First-principles data

PBEsol on HSE06 geometries predicts that Al on Sn's site next to In on Sn's site in rutile SnO2 (P42/mnm) (charge -1, spin 1/2, about Cs symmetry, nucleus: Sn with 6 O at 2.05 to 2.07 Å, 4.83 Å from the atom with the most spin) (remark: the isotropic part lacks core polarization) has an isotropic component of the tin-119 hyperfine tensor of 24.1 MHz and a ¹¹⁹Sn dipolar hyperfine coupling T (A∥ = a_iso + 2T) of 0.40 MHz.